Simulation summary

| Crystal | Symmetry | Method | Mean electron mass [m_e] |
|---|---|---|---|
| rhombohedral Ba3MnS6Th | R-3c, No. 167 | r2SCAN+rVV10 | 4.70 |
| triclinic C32H28N10O4S2 | P-1, No. 2 | r2SCAN+rVV10 | 2.30 |
| MgZnSeS | R3m | r²SCAN | 0.19 |
| RbAgPb2Br6 | R3 | r2SCAN+rVV10 | 0.72 |
| orthorhombic LaMg2N4V | Pmn21, No. 31 | r²SCAN | 2.70 |
| orthorhombic Au2BaS4Sn | I222, No. 23 | r2SCAN+rVV10 | 0.40 |
| trigonal CrCmTeO6 | P-31c, No. 163 | r2SCAN+U | 0.57 |
| cubic BaMgO6SrW | F-43m, No. 216 | r²SCAN | 1.20 |
| Rb2KLuI6 | Fm-3m | r2SCAN+rVV10 | 1.20 |
| monoclinic MnNa2O6Pd2 | C2/m, No. 12 | r2SCAN+U | 1.80 |
| triclinic Gd2Ge2O7 | P-1, No. 2 | r²SCAN | 0.54 |
| Ba2AlSbS5 | Pnma | r2SCAN+rVV10 | 0.82 |
| orthorhombic ordered Rb0.5Li0.5TbS2 | Cmcm, No. 63 | r²SCAN | 0.57 |
| Tl2NpI4Br2 | C2/m | r2SCAN+rVV10 | 16.00 |
| tetragonal CaMg14O16V | P4/mmm, No. 123 | r2SCAN+U | 0.37 |
| monoclinic Ca4Fe3MnO10 | P21/c, No. 14 | r2SCAN+U | 0.70 |